Computed values

Calculations on NiY2Zn (Fm-3m) with HSE06 yield an average DOS within approximately ±0.2 eV of the Fermi level of 0.479 states/eV per atom and an average vF of 5.458 10⁵ m/s.
With r2SCAN, we obtain for LaNi2Ge2 (I4/mmm) an average DOS within approximately ±0.2 eV of the Fermi level of 0.786 states/eV per atom.
Calculations on CsO8S2Sc (P-3m1) with TASK yield a calculated min. direct gap of 5.550 eV.
Calculations on Pt4S2Se5Te (P3m1) with TM yield an average DOS within approximately ±0.4 eV of the Fermi level of 0.268 states/eV per atom.
With HSE12s, we obtain for MgPb2I6 (C2/m) a calculated min. direct gap of 3.332 eV.
Calculations on t-O2Zr with HSE06+BSE (remark: doubtful: differences from other cells or methods may come from unequal k-meshes, smearings or other settings) yield a BSE refractive index at 589 nm of 2.244. As measured, O2Zr (tetragonal, P42/nmc) has a refractive index of 2.05 (film, visible region, approximate).
With r2SCAN, we obtain for CsI3Zn (Cmc21) (at 1.5 GPa) an a of 8.300 Å, a cell parameter along the b axis of 14.06 Å, a cell length c of 6.779 Å, a density of 4.861 g/cm3, a mean NN distance of 2.841 Å and a shortest center-to-vertex distance in the Zn coordination polyhedron of 2.569 Å.
With r2SCAN, we obtain for BeCd2SSe2 (P3m1) a directional harmonic mean hole mass ⟨1/mh*⟩⁻¹ of 0.373 m0.
Calculations on Br4Li2Zn (I-4) with r2SCAN yield a conduction-band effective mass of 0.41 m0.
Calculations on Mo2S8TaW (P3m1) with LAK yield an average DOS within approximately ±0.4 eV of the Fermi level of 0.174 states/eV per atom.
Calculations on O9YZr4 (P1) (at 2.5 GPa) with r²SCAN+D3(BJ) yield a calculated band gap of 0.0 eV.
With r2SCAN, we obtain for Al2As5In3 (R3m) a calculated min. direct gap of 0.720 eV.
Calculations on La2NiZn (Amm2) (at 1.5 GPa) with HSE06 yield an average DOS within approximately ±0.2 eV of the Fermi level of 0.720 states/eV per atom and an average vF of 2.586 10⁵ m/s.
With r2SCAN, we obtain for Cu3AsTe4 (I-42m) (-2% uniaxial strain along [100]) (remark: metallic, and in good metals electrons carry most of the heat; the lattice part leaves out scattering by electrons, so may be too high) a frequency of the lowest Γ-point optical mode (negative values denote imaginary frequencies) of 56.50 cm^-1, an isotropic average of the lattice thermal conductivity tensor at room temperature of 6.259 W m-1 K-1, a phonon thermal conductivity κph in the plane normal to c at room temperature of 6.682 W m-1 K-1, a lattice contribution to the c-axis thermal conductivity at room temperature of 5.415 W m-1 K-1 and a mean κ_lat of the monoisotopic crystal at room temperature of 6.362 W m-1 K-1. In the lab, unstrained Cu3AsTe4 (phase not stated) shows a thermal conductivity of 5.9 W/(m K) (300 K).
With r²SCAN+D4, we obtain for BrCd2ClF4Na2 (I4mm) a conduction-band effective mass of 0.42 m0.
Calculations on NaInS2 (R3m) with PET-OMat-S (machine-learned potential) yield a frequency of the lowest Γ-point optical mode (negative values denote imaginary frequencies) of 98.05 cm^-1.
Calculations on BaO3Pb2 (Imma) with SevenNet-l3i5 (machine-learned potential) (remark: without LO-TO splitting) yield a highest-frequency Γ mode without LO–TO splitting of 471 cm^-1.
Calculations on GeO4Sn (Cmmm) with AM05 yield a volume of 11 Å³ per atom.
Calculations on Al2GaIn2P5 (I-4m2) with MACE-MPA-0 (machine-learned potential) yield an incompressibility of 83 GPa.
With PBEsol, we obtain for Hg3Mg3S5Te (P3m1) a frequency of the lowest Γ-point optical mode (negative values denote imaginary frequencies) of 12.00 cm^-1.
Calculations on OTe3Zn4 (P-43m) (-1.5% biaxial strain in the (001) plane) with PET-OMAD-S (machine-learned potential) yield an E_strained − E_unstrained of 2.664 meV atom⁻¹ and an average of the two in-plane principal stresses (tension taken as positive) of -1.240 GPa.
Calculations on Al4As5Ga (I-4m2) with HSE06 yield a calculated min. direct gap of 2.152 eV.
Calculations on KPt2Se3 (R-3m) with LDA yield a formation enthalpy of -0.6 eV atom⁻¹.
Calculations on BW2 (I4/mcm) (+1.5% biaxial strain in the (110) plane) with HSE06 yield an average DOS within approximately ±0.2 eV of the Fermi level of 0.432 states/eV per atom.